## InAl2GaSe6, sheet, +3.6% biaxial strain in its plane
PET-OMat-S (machine-learned potential) results
E(ε) − E(0): 20.04 meV/atom
average in-plane stress σ_2D (+ tensile, − compressive): 2.921 N/m

## ordered MgS₀.₅Se₀.₅ (space group No. 115), +1.2% (001) biaxial strain
LDA results
E(ε) − E(0): 0.809 meV/atom
mean biaxial stress (tension positive): 0.504 GPa